Calculated properties

crystal  space group  system  measured  functional  calculated largest spacing between adjacent energy levels near the Fermi level [eV]  calculated E_LUMO − E_HOMO [eV]
CdHgZnS3  Cm  -  -  r2SCAN+D3(BJ)-ATM  1.124  1.124
ZnTe  I-4m2  I substituting for Te, under -1.2% of biaxial strain in the (001) plane, 12.5% I  undoped ZnTe (cubic, F-43m): band gap 2.25 eV (300 K)  GGA-PBE  0.932  0.000